HSE06 + SOC run on AlN/In0.125Al0.875N on AlN(0001) finished: electron barrier from the first layer into the second = -0.892 eV, calculated first layer's gap = 5.636 eV, calculated second layer's gap = 4.462 eV